First-principles data

| Crystal | Space group | System | Theory | Remark | Result |
|---|---|---|---|---|---|
| titanium nitride (TiN) | Fm-3m, #225 | open step along [11-2] on the Ti-ended (111) surface, step one layer high on the unreconstructed (375) vicinal surface (terrace width 7.4 Å), edge termination lowest in PBEsol energy at midway μ, least-coordinated atom Ti, 3-fold, N-rich by 1 atom per period relative to bulk and terrace stoichiometry, 4-fold-coordinated N (neighbours within 2.53 Å) | PBEsol | - | displacement u_⊥ from the bulk lattice site (normal to the vicinal plane, positive outwards) -0.03 Å; average change from bulk in the lengths of bonds to neighboring atoms -3.9 % |
| Co | P63/mmc, #194 | step along [0001] on the (10-10) surface, vicinal surface: (4-1-30), unreconstructed, step height: one layer, terrace width: 8.6 Å, terrace termination: short d_12, edge termination: 2nd lowest PBEsol energy, min. CN: 5 (Co), reported site: Co with CN 5, r_cut = 2.92 Å | PBEsol | - | displacement u_⊥ from the bulk lattice site (normal to the vicinal plane, positive outwards) -0.21 Å; average change from bulk in the lengths of bonds to neighboring atoms -4.0 %; ε_d − E_F (occupied states only) -1.98 eV; atomic magnetic moment 1.90 μB |
| nickel silicide (NiSi2) | - | open step along [11-2] on the (111) surface, cubic fluorite, unreconstructed, terrace termination: full Si-Ni-Si layer, step height: one layer, vicinal plane: (597), terrace width: 13.3 Å, edge: second lowest in PBEsol energy at midpoint μ, least coordinated edge atom: Si (CN 5), Si excess over bulk and terraces: 1 per period, reported atom: Si (CN 7 within 2.80 Å) | PBEsol | - | displacement u_⊥ from the bulk lattice site (normal to the vicinal plane, positive outwards) 0.02 Å; average change from bulk in the lengths of bonds to neighboring atoms -0.6 % |
| NiGa | Pm-3m | (100) surface, 17.3 Å slab, relaxed in the 1×1 cell, cut between atomic planes 1.44 Å apart, with Ga outermost on one side and Ni on the other, on the side cut with Ga outermost, for the outermost Ga atom | r2SCAN | r2SCAN probably overstates the clean faces' magnetism | outward displacement from the ideal bulk position 0.02 Å; magnitude of the lateral shift from the unrelaxed bulk position 0.00 Å; partial charge from Bader analysis 0.19 e; minimum Ga-Ni distance 2.493 Å |